First-principles data

Task: estimate the HSE result for hole transport in tetragonal SmAlGe [I4_1md].
Answer: thermoelectric power at 300 K and a carrier density of 1e+18 cm⁻³ -1 μV/K, thermoelectric power at 300 K and a carrier density of 1e+19 cm⁻³ 4 μV/K, thermoelectric power at 300 K and a carrier density of 1e+20 cm⁻³ 43 μV/K and thermoelectric power at 300 K and a carrier density of 1e+21 cm⁻³ 34 μV/K

Task: estimate the r²SCAN + SOC result for n-type carriers in scheelite-type calcium molybdate.
Answer: thermoelectric power at 300 K and a carrier density of 1e+18 cm⁻³ -632 μV/K, thermoelectric power at 300 K and a carrier density of 1e+19 cm⁻³ -435 μV/K, thermoelectric power at 300 K and a carrier density of 1e+20 cm⁻³ -242 μV/K and thermoelectric power at 300 K and a carrier density of 1e+21 cm⁻³ -84 μV/K

Task: estimate the HSE06 + SOC result for holes in Cu2HgSiSe4 [Pmn21].
Answer: thermoelectric power at 300 K and a carrier density of 1e+18 cm⁻³ 467 μV/K, thermoelectric power at 300 K and a carrier density of 1e+19 cm⁻³ 280 μV/K, thermoelectric power at 300 K and a carrier density of 1e+20 cm⁻³ 140 μV/K and thermoelectric power at 300 K and a carrier density of 1e+21 cm⁻³ 52 μV/K

Task: estimate the HSE06 + SOC result for n-type carriers in cubic ordered Mg0.75Cd0.25Se [P-43m].
Answer: thermoelectric power at 300 K and a carrier density of 1e+18 cm⁻³ -283 μV/K, thermoelectric power at 300 K and a carrier density of 1e+19 cm⁻³ -113 μV/K and thermoelectric power at 300 K and a carrier density of 1e+20 cm⁻³ -29 μV/K

Task: estimate the r²SCAN + SOC result for electrons in Ca2MgAsP [Cmc21].
Answer: thermoelectric power at 300 K and a carrier density of 1e+18 cm⁻³ -420 μV/K, thermoelectric power at 300 K and a carrier density of 1e+19 cm⁻³ -228 μV/K, thermoelectric power at 300 K and a carrier density of 1e+20 cm⁻³ -77 μV/K and thermoelectric power at 300 K and a carrier density of 1e+21 cm⁻³ -40 μV/K

Task: estimate the r²SCAN + SOC result for hole transport in monoclinic lanthanum yttrium oxide (LaYO3) [P2_1/m].
Answer: thermoelectric power at 300 K and a carrier density of 1e+18 cm⁻³ 740 μV/K, thermoelectric power at 300 K and a carrier density of 1e+19 cm⁻³ 542 μV/K, thermoelectric power at 300 K and a carrier density of 1e+20 cm⁻³ 344 μV/K and thermoelectric power at 300 K and a carrier density of 1e+21 cm⁻³ 153 μV/K

Task: estimate the r²SCAN + SOC result for n-type carriers in half-Heusler VCoSn (remark: The undoped crystal's own electrons and holes change the coefficient by 10 μV/K or more up to 10¹⁸ per cm³ at 600 K and up to 10¹⁹ at 900 K, and the second set's often at heavier doping and lower temperature too. Those values hang on the gap, and on giving electrons and holes the same relaxation time).
Answer: thermoelectric power at 300 K and a carrier density of 1e+18 cm⁻³ -537 μV/K, thermoelectric power at 300 K and a carrier density of 1e+19 cm⁻³ -340 μV/K, thermoelectric power at 300 K and a carrier density of 1e+20 cm⁻³ -161 μV/K and thermoelectric power at 300 K and a carrier density of 1e+21 cm⁻³ -57 μV/K

Task: estimate the r²SCAN + SOC result for electrons in InP5 [Pmc21] (remark: The undoped crystal's own electrons and holes change the coefficient by 10 μV/K or more up to 10¹⁸ per cm³ at 600 K and up to 10¹⁹ at 900 K, and the second set's often at heavier doping and lower temperature too. Those values hang on the gap, and on giving electrons and holes the same relaxation time. r2SCAN usually makes a gap too narrow. HSE06 gives these bands a gap of 0.90 eV).
Answer: thermoelectric power at 300 K and a carrier density of 1e+18 cm⁻³ -457 μV/K, thermoelectric power at 300 K and a carrier density of 1e+19 cm⁻³ -264 μV/K, thermoelectric power at 300 K and a carrier density of 1e+20 cm⁻³ -103 μV/K and thermoelectric power at 300 K and a carrier density of 1e+21 cm⁻³ -61 μV/K

Task: estimate the HSE06 + SOC result for n-type carriers in monoclinic CaBi2O4 [C2/m].
Answer: thermoelectric power at 300 K and a carrier density of 1e+18 cm⁻³ -428 μV/K, thermoelectric power at 300 K and a carrier density of 1e+19 cm⁻³ -235 μV/K and thermoelectric power at 300 K and a carrier density of 1e+20 cm⁻³ -81 μV/K

Q: What does HSE06 + SOC give for holes in Ba2CaWN4 [Fddd]?
A: The thermoelectric power at 300 K and a carrier density of 1e+18 cm⁻³ is 593 μV/K, the thermoelectric power at 300 K and a carrier density of 1e+19 cm⁻³ is 396 μV/K, the thermoelectric power at 300 K and a carrier density of 1e+20 cm⁻³ is 208 μV/K and the thermoelectric power at 300 K and a carrier density of 1e+21 cm⁻³ is 62 μV/K.

Q: What does r²SCAN + SOC give for hole transport in pyrochlore yttrium pyrogermanate?
A: The thermoelectric power at 300 K and a carrier density of 1e+18 cm⁻³ is 771 μV/K, the thermoelectric power at 300 K and a carrier density of 1e+19 cm⁻³ is 573 μV/K, the thermoelectric power at 300 K and a carrier density of 1e+20 cm⁻³ is 375 μV/K and the thermoelectric power at 300 K and a carrier density of 1e+21 cm⁻³ is 182 μV/K.

Q: What does HSE06 + SOC give for n-type carriers in rhombohedral Ba2NF [R-3m]?
A: The thermoelectric power at 300 K and a carrier density of 1e+18 cm⁻³ is -524 μV/K, the thermoelectric power at 300 K and a carrier density of 1e+19 cm⁻³ is -327 μV/K, the thermoelectric power at 300 K and a carrier density of 1e+20 cm⁻³ is -146 μV/K and the thermoelectric power at 300 K and a carrier density of 1e+21 cm⁻³ is -39 μV/K.